Computed values

- one C atom replacing Si in the vicinity of the SiO<sub>2</sub>/4H-SiC(1-100) interface, d = 1.3 Å into 4H-SiC (interface 2), bonds to 3 C + 1 O: HSE06 (remark: one site in one model; this method missed its lab check) C-13 A<sub>iso</sub> for the atom with the most unpaired spin in the -1 charge state 127.0 MHz